First-principles data

- H1 Na1 Se1 Zn1 (space group #166): r2SCAN frequency of the lowest Γ-point optical mode (negative values denote imaginary frequencies) 50.67 cm-1, mean electronic dielectric constant ε∞ 4.604, long-wavelength index of refraction (isotropic average) 2.146, optical birefringence (extraordinary minus ordinary) -0.263
- Al1 C1 O1 Y1 (space group #166): PBEsol hole effective mass (harmonic mean over directions) 0.401 m0, Voigt–Reuss–Hill shear modulus 108.4 GPa, Young's modulus E in the Hill approximation 266.1 GPa, single-crystal elastic constant C11 311.6 GPa, single-crystal elastic constant C12 76.89 GPa
- ordered AuPSe₀.₅S₁.₅ (space group #8): optB88-vdW mean density of states in a window of roughly ±0.4 eV centred on EF 0.142 states/eV per atom
- RuAl2 (space group I4/mmm): LDA (remark: doubtful: it includes the strain energy of another functional's geometry) formation energy -0.7 eV/atom
- Al1 Fe2 Si1 (space group #123), -3.6% biaxial strain in the (100) plane, other dimensions held: r2SCAN mean density of states in a window of roughly ±0.2 eV centred on EF 0.738 states/eV per atom, average band velocity magnitude at EF 3.128 10⁵ m/s, E(ε) − E(0) 51.52 meV/atom, ⟨σ∥⟩ (tension positive) -23.33 GPa
- GaAlNP (space group P3m1): PET-OMat-S (machine-learned potential) mean atomic volume 16 Å³/atom
- Co3 O5 Sr2 (space group #71): r2SCAN (remark: doubtful: the cell isn't fully relaxed) formation energy -1.8 eV/atom
- Ba1 Ga1 Li1 Pd1 (space group #160): LDA calculated Eg 0.0 eV
- Ni3 Zr5 (space group #123): PBEsol mean density of states in a window of roughly ±0.2 eV centred on EF 1.061 states/eV per atom, Voigt–Reuss–Hill shear modulus 40.44 GPa, Young's modulus E in the Hill approximation 109.9 GPa, single-crystal elastic constant C11 195.3 GPa, single-crystal elastic constant C12 84.64 GPa, single-crystal elastic constant C13 109.5 GPa
- K2Li2TiSe4 (space group C222), +2.25% shear strain between [100] and [001]: r2SCAN frequency of the lowest Γ-point optical mode (negative values denote imaginary frequencies) 30.41 cm-1, mean electronic dielectric constant ε∞ 4.005, long-wavelength index of refraction (isotropic average) 2.001
- Bi1 Ga1 O2 S1 (space group #99): r2SCAN formation energy -1.3 eV/atom
- As1 Ba1 Ge1 Rh2 (space group #107): MACE-MPA-0 (machine-learned potential) single-crystal elastic constant C44 37.07 GPa, Poisson's ratio νH in the Hill approximation 0.283, polycrystalline P-wave velocity 4.030 km s⁻¹, vt (polycrystal) 2.217 km s⁻¹, Debye characteristic temperature from elastic data 262.2 K
- Ag2 Cd1 Sn1 Te4 (space group #121): PET-MAD-S 1.6+D3(BJ) (machine-learned potential) mean atomic volume 33 Å³/atom
- Al1 Ge1 Si6 (space group #146): PBEsol mean density of states in a window of roughly ±0.2 eV centred on EF 0.232 states/eV per atom
- Ba1 Mg1 Zn2 (space group #225): PBEsol (remark: without LO-TO splitting) highest-frequency Γ mode without LO–TO splitting 156 cm-1
- ordered Zn₀.₅Cd₀.₅S₀.₅Se₀.₅ (space group #8), at 1.5 GPa: r²SCAN+D3(BJ)-ATM static dielectric constant 9